At the r²SCAN+rVV10 level, a surface Ti atom (bonded to H and 8 Si, and to C and Al of the adsorbate; level with the adsorbate-free surface's top heavy atom) beside reacted AlHMe2 (split into C2H6Al (on Si and Ti) and H (on Si and Ti)) on clean (001)-oriented C54 TiSi$_{2}$ surface (adsorbate coverage of 0.64 per nm²) (remark: the thin slab distorts; the surface is metastable, as it has a lower form; other products may be lower) shows a bond length Ti-H of 2.19 Å, a shortest bond length Ti-Si of 2.53 Å, a longest bond length Ti-Si of 2.96 Å, a bond length Ti-C (to the adsorbate) of 2.72 Å and a bond length Ti-Al (to the adsorbate) of 2.97 Å.